Computed values

amorphous In-Zn oxide (In:Zn = 1:3), O atom (bonded to 1 In and 3 Zn; 3.62 Å from the defect) at an O vacancy (charge +2; the missing O was bonded to 3 In and 1 Zn; nearest metals In at 2.0 Å, Zn at 2.3 Å, In at 2.4 Å, In at 2.7 Å and In at 3.5 Å); DFT (r2SCAN) (remark: such values missed their lab check; a learned potential made the glass; includes a lasting rearrangement of the glass); quadrupole coupling C_Q of ¹⁷O: 4.26 MHz; field-gradient asymmetry η: 0.22
amorphous In-Ga-Zn oxide (In:Ga:Zn = 2:1:1), O atom (bonded to 3 In and 1 Zn at 1.96 to 2.23 Å), defect-free, quenched sample 8; LAK on r²SCAN geometries (remark: such values missed their lab check; a learned potential made the glass); quadrupole coupling C_Q of ¹⁷O: -2.21 MHz